Simulation summary

At the HSE06 level, a (10-10) film of Ti2Rh3Cu (about 7 Å thick ({211} on the underlying cubic axes), with Ag for the outermost Cu) shows a workfunction of 4.00 eV.
At the HSE06+D3(BJ) level, a sheet of ScCl [R-3m] (2 layers) shows a workfunction of 4.32 eV.